## Hf14O32ReZr in P1, #1, (101) surface plane
r2SCAN results
surface energy: 1.53 J/m2

## Hf3B4 in Immm, (001) surface
r2SCAN results
surface energy: 2.10 J/m2

## HfPtZn in Pnma, #62, (102) surface plane
PBEsol results
surface energy: 1.75 J/m2

## Ag2CdSeSiTe3 in Cm, #8, (11-2) surface plane
r2SCAN+rVV10 results
surface energy: 0.42 J/m2

## Hf3InRu4 in R-3m, #166, (0001) surface plane
r2SCAN results
surface energy: 2.28 J/m2

## BiO9Ta3 in Pnma, #62, (001) surface plane
r2SCAN results
remark: perhaps lowered by a distortion
surface energy: 0.96 J/m2

## eta6-Cu5Sn4 in C2, (010) surface
r2SCAN results
surface energy: 0.83 J/m2

## BaCa15Ge16O48 in Cm, (021) surface
r2SCAN results
surface energy: 1.28 J/m2

## Au10SrZn2 in Fmmm, #69, (021) surface plane
r2SCAN results
surface energy: 0.88 J/m2

## Al4Ca in I4/mmm, #139, (110) surface plane
r2SCAN results
surface energy: 0.85 J/m2

## LiMnO4V in Cmcm, #63, (010) surface plane
r2SCAN+U results
surface energy: 0.64 J/m2

## Be3Ga2Nb3 in Cmcm, #63, (130) surface plane
r2SCAN results
surface energy: 2.56 J/m2

## MgPtSr in Pnma, #62, (001) surface plane
r2SCAN results
surface energy: 0.81 J/m2

## C15 Al2La, (331) surface plane
r2SCAN results
surface energy: 1.11 J/m2

## B2LaNi8Sr in P6/mmm, #191, (11-20) surface plane, no spin
LDA results
surface energy: 2.14 J/m2

## Y4Ni3Ge in Pmm2, (001) surface, no spin
r2SCAN results
surface energy: 0.86 J/m2

## AsInTeZn in R3m, #160, (01-15) surface plane
r2SCAN results
remark: may be polar
surface energy: 0.62 J/m2

## Ag3Ca4Zn in Pmm2, #25, (110) surface plane
r2SCAN results
surface energy: 0.68 J/m2

## BeBr40Hg7Tl24 in I-4m2, #119, (110) surface plane
r2SCAN results
surface energy: 0.12 J/m2

## cubic BaO3Zr in Pm-3m, #221, (100) surface plane
r2SCAN+rVV10 results
surface energy: 1.37 J/m2

## kesterite AgCuSe4SnZn, (101) surface plane
r2SCAN results
surface energy: 0.34 J/m2

## AsIn2Te3 in Immm, #71, (010) surface plane
RPBE results
surface energy: 0.03 J/m2

## defect chalcopyrite Ga2MnSe4, (101) surface plane
r2SCAN results
remark: may be polar
surface energy: 0.52 J/m2

## I6In3La in P2_1/c, #14, (10-2) surface plane
r2SCAN+rVV10 results
surface energy: 0.19 J/m2

## ordered Ta0.5Nb0.5O2 in I4_1, #80, (110) surface plane
r2SCAN results
surface energy: 1.45 J/m2

## TaP in I41md, (103) surface
r2SCAN results
surface energy: 2.51 J/m2

## MgRu2Sb in Fm-3m, #225, (110) surface plane
r2SCAN+rVV10 results
surface energy: 2.00 J/m2

## ordered CdSnAs1.5P0.5 in C2, #5, (40-1) surface plane
r2SCAN+rVV10 results
surface energy: 0.80 J/m2

## Ba3Mo2O9 in R-3c, #167, (10-14) surface plane
r2SCAN results
surface energy: 0.59 J/m2

## BeGa2S4 in I-42m, #121, (102) surface plane
r2SCAN results
surface energy: 0.63 J/m2

## Li2MgGeTe4 in I-4, (100) surface
r2SCAN results
surface energy: 0.36 J/m2

## Li2CuSn in F-43m, (221) surface
r2SCAN results
surface energy: 0.81 J/m2